First-principles data

Tl3TeBr [C2/m], -1.5% biaxial strain parallel to (100) by WC => energy relative to the unstrained cell 1.102 meV/atom, mean in-plane stress, positive in tension -0.350 GPa
BiSb3STe5 [Pm], +1.2% axial strain in the [001] direction by rev-vdW-DF2 => energy relative to the unstrained cell 0.350 meV/atom, uniaxial stress, positive in tension 0.277 GPa
GaSb [R-3m], -1% uniaxial strain along [0001] by DFT-PBEsol => energy relative to the unstrained cell 0.776 meV/atom, uniaxial stress, positive in tension -0.897 GPa
10H-silicon carbide [P3m1], +0.5% axial strain in the [0001] direction by GFN1-xTB (tight binding) => energy relative to the unstrained cell 0.370 meV/atom, uniaxial stress, positive in tension 2.101 GPa